First-principles data

crystal  case  functional  remark  result
the aqueous cleavage of the B-O bond of B(OH)2-OSi(OH)3 (a cluster model of borosilicate glass) by H2O2 (keeping its O-O bond)  3 further explicit waters, etchant at 1 mol/L, associative path  LC-ωPBE-D3(BJ)/SMD//B3LYP-D4  this method missed its lab check; in ωB97M-V/SMD it lies below a neighboring minimum, so is no barrier from that side  Gibbs energy of the first transition state relative to the separated reactants (B-O forms and H transfer, 25 °C) 45.1 kJ/mol
aqueous Si-O scission with HCl as the etching species (Si(OH)2F-OSi(OH)3 cluster for SiO2)  extra explicit H2O: 3, etchant: 1 mol/L, preassociated, mechanism: associative  ωB97M-V/C-PCM//B3LYP-D4  this method missed its lab check; in ωB97M-V/SMD it lies below a neighboring minimum, so is no barrier from that side  Gibbs energy of the first transition state relative to the separated reactants (Si-Cl forms and H transfer, 25 °C) 73.4 kJ/mol
reaction GeH(GeH3)2-GeH3 + OH⁻ (Ge-Ge cleavage, aqueous, Ge cluster model)  direct mechanism with no adduct intermediate, 3 additional explicit waters, etchant concentration 1 mol/L  ωB97M-V/SMD//B3LYP-D4  this method missed its lab check; no saddle was found, so a constrained structure stands in for it; in ωB97M-V/SMD it lies below a neighboring minimum, so is no barrier from that side  Gibbs energy of the first transition state relative to the separated reactants (Ge-O forms and Ge-Ge breaks, 25 °C) 85.5 kJ/mol
the aqueous cleavage of the Si-Sb bond of SiH2(OH)-SbH2 (a cluster model of antimony-doped silicon) by HF2⁻  3 further explicit waters, etchant at 1 mol/L, associative path  PBE0-D3(BJ)/SMD//B3LYP-D4  this method missed its lab check; the vibrations don't confirm a saddle  Gibbs energy of the first transition state relative to the separated reactants (Si-F forms, 25 °C) 50.3 kJ/mol
splitting of the Ge–H bond in GeH(GeH3)F–H (a cluster mimicking Ge) on reaction with HF under aqueous conditions  3 extra explicit H2O, [etchant] = 1 M, associative pathway  LC-ωPBE-D3(BJ)/SMD//B3LYP-D4  this method missed its lab check; in ωB97M-V/SMD it lies below a neighboring minimum, so is no barrier from that side  Gibbs energy of the first transition state relative to the separated reactants (Ge-F forms and 2 H transfers, 25 °C) 41.7 kJ/mol
F⁻ attack on SiH3-Br in water with cleavage of the Si–Br bond  3 extra explicit H2O, [etchant] = 1 M, associative pathway  DLPNO-CCSD(T)/CBS//B3LYP-D4 plus ωB97M-V/SMD solvation  this method missed its lab check; no saddle was found, so a constrained structure stands in for it; in ωB97M-V/SMD it lies below a neighboring minimum, so is no barrier from that side  Gibbs energy of the first transition state relative to the separated reactants (Si-F forms, 25 °C) 30.3 kJ/mol
the aqueous cleavage of the Si-H bond of SiH2F-H by water  3 further explicit waters, in pure water, associative path  ωB97M-V/SMD//B3LYP-D4  this method missed its lab check; no saddle was found, so a constrained structure stands in for it; in ωB97M-V/SMD it lies below a neighboring minimum, so is no barrier from that side  Gibbs energy of the first transition state relative to the separated reactants (Si-O forms, 25 °C) 18.6 kJ/mol
the aqueous cleavage of the Ge-Si bond of GeH(OH)2-SiH3 (a cluster model of SiGe) by HF  3 further explicit waters, etchant at 1 mol/L, associative path  ωB97M-V/SMD//B3LYP-D4  this method missed its lab check; in ωB97M-V/SMD it lies below a neighboring minimum, so is no barrier from that side  Gibbs energy of the first transition state relative to the separated reactants (Ge-F forms and 2 H transfers, 25 °C) 48.9 kJ/mol; Gibbs energy of the third transition state relative to the separated reactants (2 H transfers, 25 °C) 148.1 kJ/mol
wet chemical oxidation of the Si-Si bond of Si(SiH3)F2-SiH3 (Si cluster model) with aqueous HOCl  3 more waters included explicitly, 1 mol dm⁻³ etchant, oxidation proceeds stepwise  r2SCAN-D4/SMD//B3LYP-D4  this method missed its lab check; in ωB97M-V/SMD it lies below a neighboring minimum, so is no barrier from that side  Gibbs energy of the first transition state relative to the separated reactants (Si-O forms and H transfer, 25 °C) 23.9 kJ/mol
the aqueous oxidation of the Ge-H bond of Ge(SiH3)2(OH)-H (a cluster model of SiGe) by HO2⁻  3 further explicit waters, etchant at 1 mol/L, multistep oxidation  r2SCAN-D4/SMD//B3LYP-D4  this method missed its lab check; no saddle was found, so a constrained structure stands in for it  Gibbs energy of the first transition state relative to the separated reactants (Ge-O forms, 25 °C) 26.9 kJ/mol
rupture of the Si–F bond in Si(OH)F2-F by hydrolysis in aqueous medium with HF as promoter  3 extra explicit H2O, [etchant] = 1 M, associative pathway  PBE0-D3(BJ)/SMD//B3LYP-D4  this method missed its lab check; in ωB97M-V/SMD it lies below a neighboring minimum, so is no barrier from that side  Gibbs energy of the first transition state relative to the separated reactants (Si-O forms, 25 °C) 33.2 kJ/mol; Gibbs energy of the second transition state relative to the separated reactants (H transfer, 25 °C) 10.9 kJ/mol
aqueous cleavage of the Si-F bond of SiF3-F by HO2⁻ (keeping its O-O bond)  3 extra explicit H2O, [etchant] = 1 M, associative pathway  DLPNO-CCSD(T)/CBS//B3LYP-D4 plus ωB97M-V/SMD solvation  this method missed its lab check; no saddle was found, so a constrained structure stands in for it  Gibbs energy of the first transition state relative to the separated reactants (Si-O forms, 25 °C) 19.9 kJ/mol
the aqueous cleavage of the Hf-O bond of Hf(OH)3-OHf(OH)3 (a cluster model of HfO2) by HO2⁻ (keeping its O-O bond)  3 further explicit waters, etchant at 1 mol/L, a path on which the metal first binds the new group  LC-ωPBE-D3(BJ)/SMD//B3LYP-D4  this method missed its lab check; in ωB97M-V/SMD it lies below a neighboring minimum, so is no barrier from that side; includes the metal's uptake of water; the metal may hold too few waters; forms with a further bridge, which can be much lower, were left out  Gibbs energy of the first transition state relative to the separated reactants (Hf-O forms, 25 °C) -111.7 kJ/mol; Gibbs energy of the second transition state relative to the separated reactants (H transfer, 25 °C) -146.3 kJ/mol
aqueous reaction of H3PO4 with the In-silicate model cluster [In(OH)3-OSi(OH)3]⁻ to break the In-O bond  3 additional explicit H₂O, etchant at 1 mol L⁻¹, path starting with binding of the new group at the metal center  LC-ωPBE-D3(BJ)/SMD//B3LYP-D4  this method missed its lab check; no saddle was found, so a constrained structure stands in for it; includes the metal's uptake of water; the metal may hold too few waters; forms with a further bridge, which can be much lower, were left out  Gibbs energy of the first transition state relative to the separated reactants (In-O forms, 25 °C) -30.9 kJ/mol
splitting of the Ge-Ge bond by HF under aqueous conditions in the GeF3-GeH3 cluster representing germanium  3 extra explicit H2O, [etchant] = 1 M, associative pathway  ωB97M-V/SMD//B3LYP-D4  this method missed its lab check; in ωB97M-V/SMD it lies below a neighboring minimum, so is no barrier from that side  Gibbs energy of the first transition state relative to the separated reactants (Ge-F forms and H transfer, 25 °C) 26.9 kJ/mol
HF2⁻-mediated Ge–Si bond scission in the SiGe model cluster GeF3-SiH3 in water  3 extra explicit H2O, [etchant] = 1 M, associative pathway  LC-ωPBE-D3(BJ)/SMD//B3LYP-D4  this method missed its lab check; no saddle was found, so a constrained structure stands in for it  Gibbs energy of the first transition state relative to the separated reactants (Ge-F forms, 25 °C) 34.4 kJ/mol
the aqueous cleavage of the Si-O bond of Si(OH)3-OGa(OH)2(H2O) (a cluster model of a silicate of Ga) by HF2⁻  3 further explicit waters, etchant at 1 mol/L, associative path  PBE0-D3(BJ)/SMD//B3LYP-D4  this method missed its lab check; in ωB97M-V/SMD it lies below a neighboring minimum, so is no barrier from that side; includes the metal's uptake of water; the metal may hold too few waters; forms with a further bridge, which can be much lower, were left out  Gibbs energy of the first transition state relative to the separated reactants (Si-F forms, 25 °C) 27.2 kJ/mol
the aqueous cleavage of the Si-Si bond of Si(SiH3)F2-SiH3 (a cluster model of silicon) by H2F3⁻  3 further explicit waters, etchant at 1 mol/L, associative path  DLPNO-CCSD(T)/CBS//B3LYP-D4 plus ωB97M-V/SMD solvation  this method missed its lab check; no saddle was found, so a constrained structure stands in for it  Gibbs energy of the first transition state relative to the separated reactants (Si-F forms and H transfer, 25 °C) 35.4 kJ/mol; Gibbs energy of the second transition state relative to the separated reactants (Si-Si breaks, 25 °C) 70.0 kJ/mol
aqueous scission of the germanium–oxygen bond in GeF3-OGe(OH)3 (a molecular model for GeO2) by HF in the presence of H3O⁺  extra explicit H2O: 3, etchant: 1 mol/L, preassociated, mechanism: associative  r2SCAN-D4/SMD//B3LYP-D4  this method missed its lab check; in ωB97M-V/SMD it lies below a neighboring minimum, so is no barrier from that side  Gibbs energy of the first transition state relative to the separated reactants (Ge-O forms, 25 °C) 25.1 kJ/mol; Gibbs energy of the third transition state relative to the separated reactants (H transfer, 25 °C) -54.7 kJ/mol
aqueous-phase Si–N bond cleavage by H2O in the silicon nitride model cluster Si(OH)3-N(SiH3)2  microsolvated by 3 additional waters, in pure water, associative channel  r2SCAN-D4/SMD//B3LYP-D4  this method missed its lab check; in ωB97M-V/SMD it lies below a neighboring minimum, so is no barrier from that side  Gibbs energy of the first transition state relative to the separated reactants (Si-O forms and 2 H transfers, 25 °C) 78.0 kJ/mol
SiH2(OH)-Si(SiH3)(GeH3)2 + H2O2 reaction in water (Si-Si bond oxidation, SiGe cluster model)  3 more waters included explicitly, 1 mol dm⁻³ etchant, oxidation proceeds stepwise  r2SCAN-D4/SMD//B3LYP-D4  this method missed its lab check; in ωB97M-V/SMD it lies below a neighboring minimum, so is no barrier from that side  Gibbs energy of the first transition state relative to the separated reactants (Si-O forms and 2 H transfers, 25 °C) 62.1 kJ/mol; Gibbs energy of the second transition state relative to the separated reactants (2 H transfers, 25 °C) 57.8 kJ/mol
Ge–Si bond cleavage in Ge(GeH3)(SiH3)(OH)-SiH3 (a cluster model of SiGe) by F⁻ in aqueous solution  direct mechanism with no adduct intermediate, 3 additional explicit waters, etchant concentration 1 mol/L  LC-ωPBE-D3(BJ)/SMD//B3LYP-D4  this method missed its lab check; no saddle was found, so a constrained structure stands in for it  Gibbs energy of the first transition state relative to the separated reactants (Ge-F forms and Ge-Si breaks, 25 °C) 162.1 kJ/mol
aqueous wet-etch step in which water breaks the Ge-H bond of the germanium model cluster Ge(GeH3)(OH)2-H  microsolvated by 3 additional waters, in pure water, associative channel  r2SCAN-D4/SMD//B3LYP-D4  this method missed its lab check; in ωB97M-V/SMD it lies below a neighboring minimum, so is no barrier from that side  Gibbs energy of the first transition state relative to the separated reactants (Ge-O forms and 2 H transfers, 25 °C) 74.8 kJ/mol
H2O2-induced Ge–Si bond oxidation in aqueous medium for a cluster mimicking SiGe beneath a native oxide film (Ge(OSiH3)(SiH3)2-SiH3)  3 more waters included explicitly, 1 mol dm⁻³ etchant, oxidation proceeds stepwise  LC-ωPBE-D3(BJ)/SMD//B3LYP-D4  this method missed its lab check; in ωB97M-V/SMD it lies below a neighboring minimum, so is no barrier from that side  Gibbs energy of the first transition state relative to the separated reactants (Si-O forms and H transfer, 25 °C) 74.6 kJ/mol
the aqueous cleavage of the Ge-O bond of GeF3-OSiH3 (a cluster model of SiGe's oxide) by HF2⁻  3 further explicit waters, etchant at 1 mol/L, associative path  ωB97M-V/C-PCM//B3LYP-D4  this method missed its lab check; no saddle was found, so a constrained structure stands in for it; in ωB97M-V/SMD it lies below a neighboring minimum, so is no barrier from that side  Gibbs energy of the first transition state relative to the separated reactants (Ge-F forms, 25 °C) 32.3 kJ/mol
cleavage of the Si–H bond in the Si(GeH3)F2–H cluster model of SiGe by OH⁻ in aqueous solution  3 extra explicit H2O, [etchant] = 1 M, associative pathway  ωB97M-V/C-PCM//B3LYP-D4  this method missed its lab check; no saddle was found, so a constrained structure stands in for it  Gibbs energy of the first transition state relative to the separated reactants (Si-O forms and H transfer, 25 °C) 36.7 kJ/mol
aqueous Si–N bond cleavage in SiF3-NHSiH3 (Si3N4 cluster model) by H2O with the assistance of H3PO4  3 extra explicit H2O, [etchant] = 1 M, associative pathway  ωB97M-V/C-PCM//B3LYP-D4  this method missed its lab check; no saddle was found, so a constrained structure stands in for it  Gibbs energy of the first transition state relative to the separated reactants (Si-O forms, 25 °C) 29.6 kJ/mol; Gibbs energy of the sixth transition state relative to the separated reactants (Si-N breaks, 25 °C) 5.0 kJ/mol
the aqueous oxidation of the Si-Ge bond of Si(GeH3)2F-GeH3 (a cluster model of SiGe) by H2O2  3 further explicit waters, etchant at 1 mol/L, multistep oxidation  ωB97M-V/SMD//B3LYP-D4  this method missed its lab check; in ωB97M-V/SMD it lies below a neighboring minimum, so is no barrier from that side  Gibbs energy of the first transition state relative to the separated reactants (Si-O forms and H transfer, 25 °C) 46.8 kJ/mol
the aqueous cleavage of the Si-O bond of SiF3-OB(OH)2 (a cluster model of borosilicate glass) by acid hydrolysis with H3O⁺  3 further explicit waters, etchant at 1 mol/L, associative path  r2SCAN-D4/SMD//B3LYP-D4  this method missed its lab check; no saddle was found, so a constrained structure stands in for it; probably too high, as the hydronium must stay beside the bond  Gibbs energy of the first transition state relative to the separated reactants (Si-O forms, 25 °C) 42.9 kJ/mol
aqueous cleavage of the Si-O bond of SiF2-O in the ring SiF2O(SiH2O)2 (a cluster model of strained SiO2) by acid hydrolysis with H3O⁺  3 extra explicit H2O, [etchant] = 1 M, associative pathway  LC-ωPBE-D3(BJ)/SMD//B3LYP-D4  this method missed its lab check; in ωB97M-V/SMD it lies below a neighboring minimum, so is no barrier from that side; probably too high, as the hydronium must stay beside the bond  Gibbs energy of the first transition state relative to the separated reactants (Si-O forms, 25 °C) 71.8 kJ/mol; Gibbs energy of the third transition state relative to the separated reactants (Si-O breaks and H transfer, 25 °C) 66.3 kJ/mol
OH⁻-mediated Ge–Si bond scission in the SiGe model cluster GeH(SiH3)2-SiH3 in water  direct mechanism with no adduct intermediate, 3 additional explicit waters, etchant concentration 1 mol/L  r2SCAN-D4/SMD//B3LYP-D4  this method missed its lab check; no saddle was found, so a constrained structure stands in for it  Gibbs energy of the first transition state relative to the separated reactants (Ge-O forms and Ge-Si breaks, 25 °C) 132.3 kJ/mol
aqueous Si-O scission with H2SO4 as the etching species (SiF3-OSiH3 cluster for SiO2)  extra explicit H2O: 3, etchant: 1 mol/L, preassociated, mechanism: associative  ωB97M-V/C-PCM//B3LYP-D4  this method missed its lab check; in ωB97M-V/SMD it lies below a neighboring minimum, so is no barrier from that side  Gibbs energy of the first transition state relative to the separated reactants (Si-O forms, 25 °C) 39.7 kJ/mol; Gibbs energy of the second transition state relative to the separated reactants (H transfer, 25 °C) 63.6 kJ/mol